{"compound": "tetragonal Ga2CuNb", "space_group": "P4/mmm", "method": "r²SCAN", "dNN(Cu–Ga) [Å]": 2.73, "dNN(Nb–Ga) [Å]": 2.73}
{"compound": "monoclinic AgInH2P2O8", "space_group": "P21/c", "method": "r²SCAN", "ΔE_hull [meV/atom]": 0.0, "cohesive energy (E_coh) [eV per atom]": 4.65, "crystal density [g/cc]": 4.29}
{"compound": "orthorhombic IrNi5Sc6", "space_group": "Cmmm", "method": "r²SCAN", "maximum ρλ over the transport axes [×10⁻¹⁶ Ω m²]": 9.69}
{"compound": "rhombohedral Ni9Mg2Pr", "space_group": "R-3m", "method": "r²SCAN", "remark": "metallic, and in good metals electrons carry most of the heat", "K/μ": 2.11, "compressional wave velocity [km s⁻¹]": 5.59, "transverse sound velocity [km s⁻¹]": 3.01, "Debye-averaged speed of sound [km s⁻¹]": 3.36, "TD [K]": 422, "minimum lattice thermal conductivity κ_min [W m⁻¹ K⁻¹]": 1.1}